Na2BeO2(011) surface (space group C2/m) by r²SCAN => surface energy σ 0.45 J m-2
Ga4Ge3 (space group Pm) by r²SCAN => volume per atom 21.0 A^3/atom
LaYRhAl4Si2 (space group I4mm) by r²SCAN => B_0 94 GPa
Ti2WO6 (space group Pbcn) by r2SCAN+U => volume per atom 10.7 A^3/atom
C26H26O2N10S14(001) surface (space group P-1) by r2SCAN+rVV10 => surface energy σ 0.20 J m-2
LaYIrO5 (space group Pnma) by r²SCAN => volume per atom 14.5 A^3/atom
Pr3Lu3CrSbTe (space group P-6), double counting: fixed, bands: r2scan, kelvin: 600 by r2SCAN+DMFT at 600 K with a fixed double counting (remark: 4f levels left out) => magnetic-ion share of the DMFT DOS at the gap edge where that share is smaller (0 if gapless or if a wide band sets the gap) 0.00 %
CuMn3CrO8 (space group R3m) by r2SCAN+U => calculated band gap 0.61 eV
Cs7(CN)Cl6 (space group P1) by r²SCAN => volume per atom 33.6 A^3/atom
LiSbSe2 (space group C2/c) by r2SCAN+rVV10 => mass per unit volume 5.05 g/cc, cohesive energy 3.17 eV/atom, DOS at E_F 0.02 per eV per atom
Ti3Ta3N5 (space group C2/m) by r²SCAN => B_0 301 GPa
Li2HfTeO6 (space group Pnn2) by the RPA on the volume (on r2SCAN's orbitals) => RPA equilibrium volume 11.19 A^3/atom
InSn2As(021) surface (space group Pmmn) by r2SCAN+rVV10 => surface energy σ 0.74 J m-2
Bi (space group P-3m1) by r2SCAN+rVV10 => ΔE_f 0.06 eV/atom
Na3FeSc2Ir2O9 (space group P63/mmc) by r²SCAN => volume per atom 11.3 A^3/atom
Ti2N2S(0001) surface (space group P63/mmc) by r²SCAN => surface energy σ 0.77 J m-2
AgAlF5 (space group C2/c) by r²SCAN => volume per atom 12.5 A^3/atom
Cr2Mn3H5 (space group I4/mmm) by r²SCAN => maximum on-site magnetic moment 2.45 μB, magnetic polarization J 0.00 T, unsigned degree of spin polarisation at E_F 0.00 %
Sr5P2O2 (space group Pbam) by r²SCAN => magnetization M 0.00 Bohr magnetons per atom
LiSi3N4 (space group Cm) by r²SCAN => calculated band gap 3.57 eV
La2YFe4Rh2Si6 (space group I4/mmm), double counting: fixed, bands: pbesol, kelvin: 600 by PBEsol+DMFT at 600 K with a fixed double counting, paramagnetic => DMFT bandgap E_g in the PM phase 0.0 eV, mass renormalisation factor within DMFT 1.70, DMFT Sommerfeld coefficient per mole of formula units 51.0 mJ/(mol K²), maximum persistent local moment μ_loc (one Cartesian component, paramagnetic DMFT) 0.70 μB, largest unscreened (instantaneous) local moment along one axis within DMFT 1.90 μB
wurtzite-derived ZnTiN2 by r²SCAN => volume per atom 12.0 A^3/atom
Ba4CuInBi4 (space group Pm) by r²SCAN => calculated band gap 0.00 eV
Ni3MoO6 (space group R3) by r2SCAN+U => maximum on-site magnetic moment 1.65 μB, magnetic polarization J 0.00 T, energy by which FM order is favored over the best competing order -8 meV per magnetic atom